Simulation summary

compound, system, method, remark, shortest hydrogen-bond length from H to its acceptor (accepted from O) [Å], height above the adsorbate-free surface's top heavy atom [Å]
"AlN(0001), with OH on three in four of the top Al atoms and H2O on the rest", "Cl atom (no bond to the surface; accepting 3 H bonds from O) of reacted HfCl4 (split into Cl3Hf (on O) and Cl (with no bond to the surface)), coverage 1.00 per nm²", r2SCAN+rVV10, "the slab has an unscreened polarization field; the surface is metastable, as it has a lower form; other products may be lower", 1.85, 2.0